Calculated properties

Task: estimate the GGA-PBEsol result for CuGaW₂O₈ in #15.
Answer: formation energy per atom -1.89 eV atom⁻¹

Q: What does GGA-PBE give for ordered Ga₀.₆Al₀.₄P₀.₂As₀.₈ in #160?
A: The formation energy per atom is -0.41 eV atom⁻¹.

Q: What does LDA give for Cu₂NBr in #5?
A: The formation energy per atom is 0.24 eV atom⁻¹.

Task: estimate the RPBE result for Bi₂P₂Se₃ in #166.
Answer: formation energy per atom 0.16 eV atom⁻¹

Q: What does LAK give for CaZnO2 in I41/amd?
A: The formation energy per atom is -2.43 eV atom⁻¹.

Q: What does GGA-PBEsol give for Mg₃CdN in #221?
A: The formation energy per atom is -0.39 eV atom⁻¹.

Q: What does MACE-MPA-0+D3(BJ) (machine-learned potential) give for LuGa₃O₆ in #146?
A: The formation energy per atom is -2.50 eV atom⁻¹.

Task: estimate the PET-OMAD-S (machine-learned potential) result for W₂ZrN₃ in #156.
Answer: formation energy per atom -0.49 eV atom⁻¹